Relaxed structures from a DFT study of the gas-phase abstraction Pt(CH3)2(CO)2 + Cl → Pt(CH2)(CH3)(CO)2 + HCl

They can include metastable forms and fragments. Learned potentials proposed many of the starting structures.

The reactants' complex (4 C, 1 Cl, 6 H, 2 O and 1 Pt atoms, doublet), relaxed in ωB97X-D3(BJ):
14
pbc="F F F"
Pt -0.174 0.125 0.504
C -1.045 0.097 -1.378
H -2.145 0.088 -1.35
H -0.715 0.987 -1.935
H -0.703 -0.806 -1.902
C 1.593 0.348 -0.553
H 2.47 0.015 0.019
H 1.714 1.416 -0.804
H 1.546 -0.235 -1.481
C 0.897 0.241 2.207
O 1.566 0.266 3.116
C -2.011 -0.04 1.31
O -3.066 -0.18 1.686
Cl 0.072 -2.321 0.562
